DFT results

| Formula | Symmetry | Method | Result |
|---|---|---|---|
| cubic perovskite RbMgF3 | Pm-3m | HSE | calculated minimum direct energy gap 9.60 eV; ρ 4.07 g/cm3; E$_{hull}$ (compound itself excluded from the hull) -10 meV per atom |
| Cs$_2$Li$_2$HfTe$_4$ | C2/m, No. 12 | r²SCAN | ΔH$_f$ -1.21 eV per atom |
| Ac$_2$O$_2$Te | Amm2, No. 38 | r2SCAN+rVV10 | electron density-of-states effective mass 2.70 mₑ; electron effective mass in the lightest direction 0.73 mₑ; m*$_e$ along the heaviest axis 3.74 mₑ; energy of the next band above the CBM at the same k-point, relative to the CBM 0.88 eV; density of states effective mass of holes m$_{dh}$ 2.50 mₑ; minimum eigenvalue of the hole effective-mass tensor 0.25 mₑ |
| V7CrB8P4 | P-6m2 | r2SCAN+rVV10 | ρ 5.31 g/cm3; E$_{hull}$ (compound itself excluded from the hull) 16 meV per atom; cohesive energy per atom 5.94 eV per atom; total DOS at the Fermi energy 0.48 per eV per atom |